| formula | system | theory | remark | result |
|---|---|---|---|---|
| cubic zinc telluride | P_Te-Vac_Te pair, charge +1, Cs symmetry | PBEsol at r²SCAN's lattice | - | average P–Zn bond length (4 bonds of the defect P, 64-site supercell, single k-point) 2.317 angstrom |
| β-Si₃N₄(0001) slab with 6.0 NH₂ and 6.0 NH surface sites per nm² | reaction N-H* + N-Si(NH2)3* → (N)2Si(NH2)2* + NH3 (condensation; following N-H* + SiCl4 → N-SiCl3* + HCl and then N-SiCl3* + NH3 → N-SiCl2(NH2)* + HCl and then N-SiCl2(NH2)* + NH3 → N-SiCl(NH2)2* + HCl and then N-SiCl(NH2)2* + NH3 → N-Si(NH2)3* + HCl; the grafted Si is bonded to one NH of the surface), 1.50 nm² cell | transition-state theory on rev-vdW-DF2//r²SCAN+rVV10 | not checked against measurements; a higher saddle may lie on the way | log₁₀ k at 100 °C (barrier crossing, k in s⁻¹) -15.5; log₁₀ k at 200 °C (barrier crossing, k in s⁻¹) -9.8; log₁₀ k at 300 °C (barrier crossing, k in s⁻¹) -6.1; log₁₀ k at 400 °C (barrier crossing, k in s⁻¹) -3.5 |
| Au at the Σ3 (111)[1-10] symmetric tilt grain boundary in bcc Mo | one solute atom per 0.69 nm² | GGA-PBEsol | the same calculation in r2SCAN missed its lab check | E_seg,min (from a bulk Mo substitutional site, negative if bound) -1.41 eV |
| hydroxylated monoclinic HfO2(-111), with 2.3 terminal OH and 2.3 bridging OH per nm² | Si atom (in C4H12NSi; bonded to 2 H and N, and to O of the surface) of the adsorbed product of the step O-H* + SiH2(NEt2)2 → O-SiH2(NEt2)* + HNEt2, coverage 0.76 per nm² | r²SCAN on r²SCAN+rVV10 geometries | the product may have lower forms | Bader atomic charge q(Si) in the electronic ground state 2.90 e; atoms-in-molecules (AIM) charge on Si with the core vacancy present and its charge counted 2.46 e; core-hole-induced increase in the adsorbate's Bader electron count (overestimates CT) 0.34 |